DFT results

DFT-PBEsol predicts that orthorhombic Mg14 Sb1 Sn1 [Amm2] ((001)-plane biaxial strain: -1.2%) has an a-axis length of 9.962 Å, a unit-cell edge length b of 6.713 Å, a unit cell dimension c of 10.71 Å, a calculated density of 2.693 g/cc, an average nearest-neighbor distance of 3.092 Å and a distance from tin to the closest atom in its first coordination shell of 3.098 Å.
rev-vdW-DF2 gives monoclinic Ge1 S1 Se1 Sn1 [Pm] ((001)-plane biaxial strain: +1%) an a-axis length of 8.925 Å, a unit-cell edge length b of 3.983 Å, a unit cell dimension c of 11.05 Å, a calculated density of 5.114 g/cc, an average nearest-neighbor distance of 2.583 Å and a distance from selenium to the closest atom in its first coordination shell of 2.583 Å.